DFT results

Compound	Symmetry	System	Method	Remark	Result
wurtzite AsIn	-	+2% [1-100] uniaxial strain	GFN1-xTB (tight binding)	-	energy relative to the unstrained cell 1.557 meV/atom; uniaxial stress, positive in tension 0.890 GPa
cubic perovskite AlLaO₃	-	+1.6% biaxial strain in (001), no Poisson relaxation	DFT-PBE	-	energy relative to the unstrained cell 6.968 meV/atom; mean in-plane stress, positive in tension 6.636 GPa
TiSi2O6	C222	+2% biaxial strain in the (001) plane	DFT-PBEsol	-	energy relative to the unstrained cell 4.012 meV/atom; mean in-plane stress, positive in tension 2.038 GPa
HfVSe4	Cmmm	+3% uniaxial strain along [100], other dimensions held	PET-OMat-S (machine-learned potential)	-	energy relative to the unstrained cell 10.04 meV/atom; uniaxial stress, positive in tension 4.221 GPa
PtS₄Sn	-	freestanding sheet, εxx = +3%, other strain components zero, x ∥ shortest lattice vector	DFT-r2SCAN	-	energy relative to the unstrained cell 9.320 meV/atom; uniaxial stress, positive in tension 2.665 N/m
CN₅Ti₆	#12	(100) in-plane biaxial strain of +1%	MACE-MPA-0 (machine-learned potential)	-	energy relative to the unstrained cell 3.248 meV/atom; mean in-plane stress, positive in tension 5.365 GPa
Mo₂Pt₆W	#12	-2.4% [001] uniaxial strain	EAM (force field)	-	energy relative to the unstrained cell 4.270 meV/atom; uniaxial stress, positive in tension -3.880 GPa
O1-NiO₂	#164	(0001) in-plane biaxial strain of +1.5%	r²SCAN+rVV10	-	energy relative to the unstrained cell 6.207 meV/atom; mean in-plane stress, positive in tension 6.791 GPa
Ge₂Sb₂Te₅	#8	(001) in-plane biaxial strain of +3%	rev-vdW-DF2	doubtful	energy relative to the unstrained cell 14.31 meV/atom
hexagonal GeSb₄Te₇	#164	(0001) in-plane biaxial strain of -2.4%	r²SCAN+rVV10	-	energy relative to the unstrained cell 9.695 meV/atom; mean in-plane stress, positive in tension -2.082 GPa
EuPbS2	R-3m	-4.5% biaxial strain in the (0001) plane	SevenNet-l3i5 (machine-learned potential)	-	energy relative to the unstrained cell 26.74 meV/atom; mean in-plane stress, positive in tension -3.722 GPa
cubic perovskite O₃SrTi	-	uniaxial [110] strain of +1.6%, laterally clamped	DFT-PBEsol	-	energy relative to the unstrained cell 3.022 meV/atom; uniaxial stress, positive in tension 5.234 GPa